ωB97X-D3(BJ) predicts that the transition state of the gas-phase protolysis WH(CH3O)Cp2 + CH3OH → W(CH3O)2Cp2 + H2 (on the singlet surface) has a W-H distance (breaking bond) of 1.91 Å, a W-H Mayer bond order (breaking bond) of 0.49, a H-O distance (breaking bond) of 1.22 Å, a H-O Mayer bond order (breaking bond) of 0.37, a W-O distance (forming bond) of 2.07 Å and a W-O Mayer bond order (forming bond) of 0.61.